Simulation summary

monoclinic Y$_2$ScInN$_4$ (No. 10), (001) biaxial strain, ε$_∥$ = -2.4%, ε$_⊥$ = 0 / r2SCAN meta-GGA / hole mass (harmonic mean over directions) 0.487 m_e
Al4PAs2Sb (Aem2) / PBE0 / theoretical band gap 2.39 eV
MoSeTe, atomically thin sheet / GGA-PBEsol (remark: doubtful) / electron affinity 3.45 eV
ScInGa2O6 (P-3m1) / GGA-PBEsol / formation energy -2.31 eV/atom
orthorhombic ScNbSn$_4$ (No. 22) / GGA-PBE (remark: doubtful: it includes the strain energy of another functional's geometry) / formation energy -0.24 eV/atom
cubic InAlO$_3$ (No. 221) / r2SCAN meta-GGA / Poisson's ratio (Hill average) 0.288 / longitudinal speed of sound in a polycrystal 7.358 km/s / transverse speed of sound in a polycrystal 4.013 km/s / elastic Debye temperature 621.4 K
trigonal Sc$_2$Ge$_2$Te$_5$ (No. 164), (0001) biaxial strain, ε$_∥$ = +2.4%, ε$_⊥$ = 0 / rev-vdW-DF2 / energy relative to the unstrained cell 9.082 meV/atom / mean in-plane stress, positive in tension 2.070 GPa
rhombohedral InAlS$_3$ (No. 161) / PBE0@PBE / theoretical smallest direct gap 3.121 eV
hexagonal LiMg$_7$ (No. 187) / DFT-LDA / density of states within about 0.2 eV of the Fermi level 0.374 states/eV per atom
TiMoCN (P3m1), -0.5% uniaxial strain along [1-100] / GGA-PBE / volume 10.3 Å³/atom
monoclinic Ta$_2$MoReS$_8$ (No. 8), -1.2% isotropic strain within the (100) plane / PBE+D3(BJ) / volume 17.4 Å³/atom
tetragonal GaAl$_2$As$_3$ (No. 119), ε = +2% along [001], all other strain components zero / GGA-PBEsol / theoretical band gap 1.10 eV
GaAlAsSb (P3m1), -2% biaxial strain in the (0001) plane / SCAN / mean electron effective mass 0.30 m_e
MnBi$_2$S$_4$, atomically thin sheet / revTPSS / net magnetic moment 0.71 μB/atom
monoclinic ordered Sc$_{0.75}$In$_{0.25}$N (No. 12) / rSCAN (remark: doubtful: it includes the strain energy of another functional's geometry) / formation energy -1.62 eV/atom
orthorhombic ZrNiSb (No. 62) / GGA-PBE / volume 18.0 Å³/atom